Calculated properties

compound  symmetry  case  experimental value  method  remark  result
W3SeS4Te  Cm  -  -  PET-OMat-S+D3(BJ) (machine-learned potential)  -  isotropic shear modulus μ (Hill approximation) 36.22 GPa; aggregate Young's modulus Y (VRH) 90.32 GPa; largest normal-mode wavenumber at the simulation cell's Brillouin-zone center 414.4 cm^-1; enthalpy of mixing ΔH_mix from the Cm end members W3Se5Te and W3S5Te -6.231 meV atom⁻¹; ν_VRH 0.247
Ni4MnGe6  I-42m  -  -  r2SCAN+rVV10  -  magnetic moment per atom 0.4 μ_B/atom
Rh6MnNb  P4/mmm  neutral V_Rh center (site 2 of 2), 32 atoms/cell  -  SOGGA  -  density of states within about 0.4 eV of the Fermi energy 1.026 states/eV per atom; spin polarization near EF 16.44 %; net μ_spin per cell 12.85 μ_B; maximum local spin moment 3.435 μ_B
IrRu4  R-3m  (10-11) surface, 6.9 Å slab  -  DFT-r2SCAN  -  density of states within about 0.2 eV of the Fermi energy 1.271 states/eV per atom
cubic diamond (carbon)  -  Ni_C center, 1 in every 54 substituted  undoped C (diamond, Fd-3m): band gap = 5.5 eV (300 K)  DSH  doubtful  computed largest gap near EF 1.315 eV; net μ_spin per cell 0.250 μ_B; maximum local spin moment 0.581 μ_B
WNbS4  P1  neutral V_Nb center, 36 atoms/cell  -  HSE06+D3(BJ)  -  density of states within about 0.4 eV of the Fermi energy 0.380 states/eV per atom
Mo3TaSe6Te2  P1  neutral V_Mo center (site 3 of 3), 24 atoms/cell  -  DFT-r2SCAN  -  density of states within about 0.4 eV of the Fermi energy 0.458 states/eV per atom
CrCuSrAs2  I-4m2  -  -  DFT-r2SCAN  -  density of states within about 0.4 eV of the Fermi energy 0.377 states/eV per atom; spin polarization near EF 91.00 %; maximum local spin moment 3.190 μ_B
IrPTe  P2_13  -  -  TPSS  -  computed band-gap energy 0.8 eV
MoV2Nb  P4/mmm  (110) surface, 4.3 Å slab  -  DFT-PBEsol  -  density of states within about 0.2 eV of the Fermi energy 1.582 states/eV per atom
Zn2TlCsSb2  P-3m1  (11-20) surface, 4.5 Å slab  -  DFT (LDA)  -  electron affinity χ 2.7 eV
CrBa2O3F  P4/nmm  (100) surface, 3.9 Å slab  -  r2SCAN+rVV10  -  magnetic moment per atom 0.4 μ_B/atom
M-type LuTaO4  C2/c  Sb substituting for Lu, 1 in 4  -  MACE-MPA-0+D3(BJ) (machine-learned potential)  -  substitution energy 7.1 eV
In2Cu2Hf2Se5S  Pm  -  -  DFT-r2SCAN  -  cell volume per atom 24 A^3/atom
stannite-type InZn2CuS4  -  (100) surface, 10.8 Å slab  -  DFT (LDA)  doubtful: it includes the strain energy of another functional's geometry  surface energy per unit area 1.2 J m⁻²
Sr3AsSb  Pmmn  (100) surface, 7.1 Å film  -  DFT-HSE06  -  ionization potential (IP) 4.1 eV
CsRbCa2As2  P4mm  -  -  DFT-PBEsol  -  harmonic mean of the directional hole effective masses 0.793 mₑ; median of the optical transition energies 3.663 eV
Sn4AgNi2  C2/m  -  -  SG4  -  density of states within about 0.4 eV of the Fermi energy 0.378 states/eV per atom
A15 AuTa3  -  Ru_Au center, 1 in every 8 substituted  -  DFT-r2SCAN  -  density of states within about 0.4 eV of the Fermi energy 0.982 states/eV per atom
In2RuY6  P-62m  neutral In_Ru center, 54-atom simulation cell, with respect to the elemental phases  -  PET-OMAD-S (machine-learned potential)  -  ΔEf 0.3 eV
BiGa2SbO8  Cmmm  -  -  DFT-PBEsol  -  isotropic shear modulus μ (Hill approximation) 85.86 GPa; aggregate Young's modulus Y (VRH) 222.2 GPa; ν_VRH 0.294; speed of sound (longitudinal, polycrystalline) 6.347 km s⁻¹; transverse wave speed cT in a polycrystalline solid 3.430 km s⁻¹; θD from the mean sound velocity 507.3 K
Ba8AuAg3  R-3m  neutral Ba vacancy (next to 2 Ag and 1 Au), 24-atom cell  -  DFT-PBEsol  -  density of states within about 0.4 eV of the Fermi energy 1.000 states/eV per atom
half-Heusler TaCoSn  F-43m  Mo substituting for Ta, 1 in 8  -  DFT-HSE06  -  computed largest gap near EF 1.375 eV; computed energy gap between occupied and unoccupied states 0.000 eV
NiIr3B3  R-3  neutral Ni_Ir center, 28 atoms/cell  -  SOGGA  -  density of states within about 0.4 eV of the Fermi energy 0.376 states/eV per atom